Computed values

At the DFT-r2SCAN level, AsMgO6V (P-31c) shows a mean Bader charge on magnesium atoms of 1.79 e, a mean Bader charge on vanadium atoms of 2.38 e, a mean Bader charge on arsenic atoms of 2.91 e and a mean Bader charge on oxygen atoms of -1.18 e.